Calculations on C6H8N2O4 (space group P21/c) with r2SCAN+rVV10 yield a N 2p orbital occupancy per atom of 1.9 and a centre of gravity of the occupied N 2p states with respect to the top of the valence band of -7.43 eV.

With r2SCAN+rVV10, we obtain for TeO2 (space group Pnma) a Te 5s orbital occupancy per atom of 1.4, a centre of gravity of the occupied Te 5s states with respect to the top of the valence band of -8.05 eV, a Te 5p orbital occupancy per atom of 1.9, a centre of gravity of the occupied Te 5p states with respect to the top of the valence band of -4.02 eV, an O 2p orbital occupancy per atom of 5.0 and a centre of gravity of the occupied O 2p states with respect to the top of the valence band of -2.52 eV.

With DFT (r2SCAN), we obtain for LaS₂H (space group P2₁/m) a La 5d orbital occupancy per atom of 1.7, a La 4f orbital occupancy per atom of 0.2, a centre of gravity of the occupied La 4f states with respect to the top of the valence band of -0.97 eV, a H 1s orbital occupancy per atom of 0.5, a centre of gravity of the occupied H 1s states with respect to the top of the valence band of -4.74 eV and a S 3p orbital occupancy per atom of 4.7.

With DFT (r2SCAN), we obtain for Sr₂MnRh₃As₄ (strontium manganese rhodium arsenide) (space group P4̄m2) an As 4p orbital occupancy per atom of 3.8 and an occupied As 4p band center relative to the Fermi level of -3.76 eV.